Within PBEsol, the 12-formula-unit anatase TiO2 cell containing 2 Gd_Ti and 1 oxygen vacancy (V_O) (most stable configuration found, cell and ions fully relaxed, P1 symmetry, ideal anatase axes (a ≤ b), single-domain response at fixed strain, T = 0 K) (remark: the same calculation in r2SCAN+rVV10 missed its lab check; the anatase cell is partly reconstructed; the cell is polar, so this may be a frozen ferroelectric's response) is found to have a lowest principal static k-value of 25.0, an intermediate principal static relative permittivity of 27.4 and an ε_static (largest eigenvalue) of 38.8.

TiO2 in the rutile structure with Al on 2 of the Ti sites and 1 O site left vacant in 8 formula units (lowest arrangement found, (100) film at 0% biaxial strain, space group Cm, the ideal rutile cell's axes, single domain at 0 K and fixed strain) was studied in r²SCAN+rVV10 with PBEsol's Born charges and ε∞ (remark: this method missed its lab check; undoped rutile TiO2 comes out much too soft), where its lowest principal static k-value equals 28.0, its intermediate principal static relative permittivity equals 30.2 and its ε_static (largest eigenvalue) equals 67.7.